Simulation summary

GGA-PBEsol predicts that chalcopyrite cadmium tin arsenide has a lattice parameter a of 6.108 Å, a lattice parameter c of 12.02 Å, a density ρ of 5.644 g/cm^3, an average nearest-neighbor distance ⟨dNN⟩ of 2.628 Å and a minimum distance from Sn to any other atom of 2.626 Å. Experiment gives it a = 6.092 Å (chalcopyrite, X-ray diffraction) and a density of 5.72 g/cm³ (chalcopyrite).